DFT results

crystal & space group & system & theory & remark & result \\
\hline
(001)-oriented HfZr$_{2}$N$_{3}$ surface & I4/mmm, no. 139 & 6.9 Å slab & DFT-PBE & - & surface energy σ 1.43 J m⁻² \\
As$_{4}$P$_{3}$I$_{3}$ & Cm, no. 8 & sheet, number of layers: 2 & PBE+D3(BJ) & - & cleavage energy E$_{cl}$ 0.42 J m⁻² \\
CoCl$_{2}$ & P-3m1, no. 164 & sheet, number of layers: 3 & HSEsol & - & largest single-site spin moment (m$_{max}$) 2.660 Bohr magnetons \\
TlBiCl4 & Cmmm & - & DFT (LDA) & doubtful: it includes the strain energy of another functional's geometry & E$_{form}$ -1.14 eV/atom \\